With r2SCAN+rVV10, we obtain for the (010) surface of CuFe2S6 (P21/c) a work function of 5.1 eV.
Calculations on Lu1 Ru1(110) surface (Pm3̄m) with r2SCAN+rVV10 yield a work function of 4.1 eV.
Calculations on the (0001) surface of BaLaAu2Ge2 (P-3m1) with DFT-PBE yield a work function of 1.6 eV.
Calculations on the (001) surface of AcPt2Pb (Pmma) with r2SCAN+rVV10 yield a work function of 3.5 eV.